First-principles data

## reaction Cu(hfac)(cod)* → Cu(hfac)* + cod* on Al/Cu-terminated θ-CuAl2(101), cod: 1,5-cyclooctadiene, hfac: hexafluoroacetylacetonate
rev-vdW-DF2 results
remark: it probably has a faster way to split
d(Cu–C) at the transition state for the bond being cleaved: 2.64 angstrom
ν‡ (magnitude of the imaginary frequency, fixed slab): 40 cm⁻¹
q_Bader(ads) at the TS: -1.69 e
ΔZPE‡ (forward): -0.03 eV

## CH₃C(CH₂)CH₃ loss from adsorbed Cu(CH₃C(CH₂)CH₃) to give Cu* + CH₃C(CH₂)CH₃* on Al/Cu-terminated η2-CuAl(001) (b < c < a setting)
rev-vdW-DF2 results
d(Cu–C) at the transition state for the bond being cleaved: 3.35 angstrom
ν‡ (magnitude of the imaginary frequency, fixed slab): 56 cm⁻¹
q_Bader(ads) at the TS: -0.75 e
ΔZPE‡ (forward): -0.03 eV